DFT results

Within rSCAN, BaCaZr₂O₆ (space group Imm2) (remark: doubtful: it includes the strain energy of another functional's geometry) is found to have a formation enthalpy of -3.61 eV atom⁻¹.
Zr₃P₂O₃ (space group Cmcm) was studied in r²SCAN+D3(BJ)-ATM, where its electron effective mass equals 0.62 m_e.
Within PET-OMat-S (machine-learned potential), NbB4 (space group Immm) (remark: without LO-TO splitting) is found to have a top zone-centre optical mode of 779 cm^-1.
CaFeOS (space group P2₁) (-1.2% biaxial strain in the (100) plane) was studied in PBEsol, where its highest Γ-point phonon frequency of the simulation cell equals 592.4 cm^-1, its maximum atom-resolved spin moment equals 2.741 Bohr magnetons, its strain energy Es equals 2.101 meV/atom and its avg. in-plane stress (+ = tension) equals -1.683 GPa.